Simulation summary

alpha-Sn [Fd-3m] by SCAN → TO phonon frequency at Γ 182 1/cm, νLO(Γ) 182 1/cm; vs experimental value: zone-centre TO phonon 6 THz (α (diamond)), zone-centre LO phonon 200 cm⁻¹ (298 K, semiconducting form)
BN [F-43m] by r2SCAN → TO phonon frequency at Γ 1044 1/cm; vs experimental value: zone-centre TO phonon 1056 cm⁻¹ (cubic, polycrystal, 300 K, Raman)
wurtzite CdS by HSE06 (remark: the highest polar mode's) → TO phonon frequency at Γ 230 1/cm; vs experimental value: zone-centre TO phonon 241 cm⁻¹ (wurtzite, A1)
alpha-Cr2O3 by revPBE (remark: the highest polar mode's) → TO phonon frequency at Γ 567 1/cm
zincblende ZnTe by r²SCAN+D3 → TO phonon frequency at Γ 182 1/cm; vs experimental value: zone-centre TO phonon 179 cm⁻¹ (zincblende, 298 K, Raman scattering)
cassiterite (SnO2) by BLYP (remark: the highest polar mode's) → TO phonon frequency at Γ 523 1/cm
Ag2WO4 (silver tungsten oxide) [Pnn2] by LDA (remark: the highest polar mode's) → TO phonon frequency at Γ 880 1/cm
α-MoO3 by r2SCAN (remark: the highest polar mode's) → TO phonon frequency at Γ 1055 1/cm
γ-CuI by HSE06+D3 → TO phonon frequency at Γ 146 1/cm; vs experimental value: zone-centre TO phonon 124 cm⁻¹ (zincblende)
ilmenite NiTiO3 [R-3] by BLYP (remark: the highest polar mode's) → TO phonon frequency at Γ 624 1/cm
C [Fd-3m] by HSE06 → TO phonon frequency at Γ 1372 1/cm, νLO(Γ) 1372 1/cm; vs experimental value: zone-centre TO phonon 1332 cm⁻¹ (diamond, 12C isotope, Raman), zone-centre LO phonon 39.9 THz (diamond, 300 K, degenerate TO/LO mode, Raman spectroscopy)
Na2Ti3O7 (sodium titanium oxide) [P21/m] by BLYP (remark: the highest polar mode's) → TO phonon frequency at Γ 857 1/cm
rocksalt BaO [Fm-3m] by LAK → TO phonon frequency at Γ 107 1/cm; vs experimental value: zone-centre TO phonon 146 cm⁻¹
MgO (magnesium oxide) [Fm-3m] by r²SCAN+D3 → TO phonon frequency at Γ 413 1/cm; vs experimental value: zone-centre TO phonon 401 cm⁻¹ (cubic)
ferroelectric SrBi2Nb2O9 by RPBE (remark: the highest polar mode's) → TO phonon frequency at Γ 826 1/cm
zincblende CuBr by BEEF-vdW → TO phonon frequency at Γ 103 1/cm; vs experimental value: zone-centre TO phonon 133 cm⁻¹ (zincblende, single crystal, Raman scattering)